Simulation summary

SevenNet-l3i5 (machine-learned potential) gives a chlorine-on-selenium substitution (ClSe) (site 1 of 2) in ordered MgS₀.₅Se₀.₅ (space group P3m1, no. 156) (1-in-8 replacement) an energy of substitution of -0.4 eV.
LDA gives Cd substituting for Al (site 3 of 3) in CoAg2Al3 (space group P3m1) (1 in 12) (remark: doubtful: it includes the strain energy of another functional's geometry) an energy of substitution of 1.1 eV.
r2SCAN gives an oxygen-on-nitrogen substitution (ON) (site 5 of 8) in ordered Si₂.₅Ge₀.₅N₄ (space group Pm, no. 6) (1-in-16 replacement) an energy of substitution of 1.3 eV.
r²SCAN+D3(BJ) gives a lutetium-on-hafnium substitution (LuHf) (next to 6 S) in ordered HfS₁.₅Se₀.₅ (space group P3m1, no. 156) (1-in-8 replacement) an energy of substitution of 0.4 eV.
PBE predicts that a bismuth-on-selenium substitution (BiSe) (site 1 of 5) in Se₅Te (space group P1, no. 1) (1-in-25 replacement) has an energy of substitution of 0.1 eV.
TPSS predicts that a hafnium-on-lanthanum substitution (HfLa) in B₄C₂La (space group Amm2, no. 38) (1-in-4 replacement) (remark: doubtful: it includes the strain energy of another functional's geometry) has an energy of substitution of 2.6 eV.
r2SCAN gives a nitrogen-on-oxygen substitution (NO) (next to 1 W) in potassium titanium tungsten oxide K₂TiWO₆ (space group Amm2, no. 38) (1-in-18 replacement) (remark: doubtful: it includes the strain energy of another functional's geometry) an energy of substitution of 4.5 eV.
PBEsol predicts that a gallium-on-zinc substitution (GaZn) (site 2 of 3) in ordered Cd₀.₂₅Zn₀.₇₅O (space group P3m1, no. 156) (1-in-12 replacement) has an energy of substitution of -0.8 eV.
PBEsol predicts that an iodine-on-tellurium substitution (ITe) in cinnabar-type HgTe (biaxial ε∥ = +2.25% on (0001), doping level 1/12) (remark: doubtful) has an energy of substitution of -0.1 eV.
PBEsol+D3 gives a tin-on-gallium substitution (SnGa) in gallium phosphide GaP (space group I-4m2, no. 119) (biaxial ε∥ = +2.4% on (001), doping level 1/16) (remark: doubtful: it includes the strain energy of another functional's geometry) an energy of substitution of 1.6 eV.
PET-MAD-S 1.6 (machine-learned potential) predicts that a bromine-on-chlorine substitution (BrCl) in Cl₆Rb₂Sb (space group Fm-3m, no. 225) (1-in-24 replacement) has an energy of substitution of 0.1 eV.
r²SCAN+rVV10 gives a magnesium-on-titanium substitution (MgTi) (site 1 of 2) in GeHfSi₃Ti (space group Cm, no. 8) (1-in-4 replacement) (remark: doubtful: it includes the strain energy of another functional's geometry) an energy of substitution of 2.6 eV.